Calculated properties

SOGGA predicts that Ti2WMn3 (space group P4/mmm, No. 123) has an average DOS within approximately ±0.4 eV of the Fermi level of 0.689 states/eV per atom, a degree of spin polarisation around E_F of -21.83 % and a largest atomic spin magnetic moment of 0.733 μ_B.